Simulation summary

Calculations on trigonal Sc2YLi3S3Te3 (P31m) (+1.6% biaxial strain in the (10-10) plane, other dimensions held) with GGA-PBEsol yield an energy relative to the unstrained cell of 3.743 meV/atom and a mean in-plane stress, positive in tension of 1.509 GPa.

Calculations on trigonal ZnCd3S3Te (P3m1) (+1.5% biaxial strain in the (0001) plane) with PET-OMat-S (machine-learned potential) yield an energy relative to the unstrained cell of 2.620 meV/atom and a mean in-plane stress, positive in tension of 1.026 GPa.

With r²SCAN+SOC, we obtain for rhombohedral Zn4CdSe4Te (R3m) (+1.6% biaxial strain in the (11-20) plane) an energy relative to the unstrained cell of 4.232 meV/atom and a mean in-plane stress, positive in tension of 1.677 GPa.

Calculations on BeCdSi2As4 (I-4) (-2.25% uniaxial strain along [001], other dimensions held) with WC yield an energy relative to the unstrained cell of 3.888 meV/atom and a uniaxial stress, positive in tension of -2.601 GPa.

With r2SCAN meta-GGA, we obtain for cubic zinc(II) oxide (ZnO) (F-43m) (-2.4% uniaxial strain along [110], other dimensions held) an energy relative to the unstrained cell of 4.810 meV/atom and a uniaxial stress, positive in tension of -5.484 GPa.

With r²SCAN+SOC, we obtain for orthorhombic BWO (Bi2WO6) (Aea2) (-2.25% uniaxial strain along [010], other dimensions held) an energy relative to the unstrained cell of 2.309 meV/atom and a uniaxial stress, positive in tension of -2.401 GPa.

Calculations on rhombohedral KNaPb2Br6 (potassium sodium lead bromide) (R3) (+2.4% uniaxial strain along [1-100]) with r²SCAN+rVV10 yield an energy relative to the unstrained cell of 0.696 meV/atom and a uniaxial stress, positive in tension of 0.273 GPa.

With GGA-PBEsol, we obtain for CaC2N2Se2 (C2/c) (+2.4% uniaxial strain along [010]) an energy relative to the unstrained cell of 1.033 meV/atom and a uniaxial stress, positive in tension of 0.759 GPa.